Within PBEsol, Ba3Zr2O7 [I4/mmm, no. 139] is found to have a formation energy from the elements of -3.31 eV atom⁻¹.

Within r2SCAN, Cs2ThCl6 [Fm-3m] is found to have a formation energy from the elements of -2.47 eV atom⁻¹. Measurements on Cs2ThCl6 (P-3m1) find a formation enthalpy of -2.451 eV/atom (298 K, solution calorimetry).

Within r2SCAN, ZrFe2In [P4/mmm] (remark: doubtful: it relaxed to a cell whose proportions differ from the given one's by over 8%) is found to have a formation energy from the elements of 0.04 eV atom⁻¹.

Be2Ag4SiGeTe8 [Amm2, no. 38] was studied in r2SCAN, where its formation energy from the elements equals -0.14 eV atom⁻¹.

Within r2SCAN+rVV10, Mo2Pt2Se7Te [P3m1, no. 156] (remark: doubtful: it includes the strain energy of another functional's geometry) is found to have a formation energy from the elements of -0.37 eV atom⁻¹.

LaPt12B6 [R-3m] was studied in r2SCAN, where its formation energy from the elements equals -0.37 eV atom⁻¹.

Within HSE06, Ti3B2O [C2/c, no. 15] (remark: doubtful: it includes the strain energy of another functional's geometry) is found to have a formation energy from the elements of -1.34 eV atom⁻¹.

Ni2AuZn [I4/mmm, no. 139] was studied in r2SCAN-L, where its formation energy from the elements equals -0.06 eV atom⁻¹.

Within PBEsol, Zn2SnO4 [C2/m] is found to have a formation energy from the elements of -1.59 eV atom⁻¹.

YBa2Ag3O6 [P4/mmm, no. 123] was studied in mBEEF (remark: doubtful: it includes the strain energy of another functional's geometry), where its formation energy from the elements equals -1.83 eV atom⁻¹.

Within PET-OMAD-S (machine-learned potential), K4LiCuAsP [Cm] is found to have a formation energy from the elements of -0.38 eV atom⁻¹.

Within HSE06, Fe2P-type Pt2Ge is found to have a formation energy from the elements of -0.54 eV atom⁻¹.